compound; symmetry; case; method; result
monoclinic Ba3SrSn2S8; C2; -; r2SCAN+SOC; average volume per atom 29.8 Å^3/atom
full-Heusler MnNi2Al; -; -; HSE06 hybrid DFT; "near-Fermi-level density of states (DOS, window half-width ≈ 0.2 eV) 0.206 states/eV per atom; spin polarization around the Fermi energy 3.87 %; largest on-site spin moment 4.132 μ_B"
InAl2P2Sb; Cm; -; PET-OMat-S (machine-learned potential); bulk elastic modulus 62 GPa
cubic Hf3N4; I-43d; uniaxially strained by -1.5% along [110]; HISS; lowest ω_opt(Γ) (< 0 if imaginary) 97.71 cm⁻¹